O at an interstitial position in the asymmetric Σ33 interface between (-2 -13 5)- and (-3 -3 2)-faced bcc Mo grains, 33.6° misorientation, site ranked 66 of 90 by stability with a machine-learned interatomic potential (1 = most stable), 0.72 solute atoms/nm² | r2SCAN | shortest O-Mo distance: 1.96 Å | Bader charge of the O solute: -1.27 e | Voronoi volume of the O solute: 10.1 Å³